- glassy InGaZnO₄, In atom (bonded to 6 O; 3.08 Å from the defect) at interstitial H (charge +1; as a hydroxyl; nearest metals Ga at 2.5 Å, Zn at 2.5 Å, Zn at 2.5 Å, Zn at 2.6 Å and Ga at 3.0 Å): HSE06 on r2SCAN geometries (remark: such values missed their lab check, which had only other elements; a learned potential made the glass) ¹¹⁵In NMR quadrupolar coupling parameter C_Q -194 MHz